Calculated properties

r²SCAN+SOC predicts that a neutral missing C atom (VC) (next to 4 Al) in Al4Ta2C5 in C2/m (33-atom supercell) has a N(E) within ~0.4 eV of E_F of 0.124 states/eV per atom.
MGGAC gives a (10-11)-oriented Ag6Cu surface in R-3 (14.2 Å thick film) a workfunction of 4.14 eV.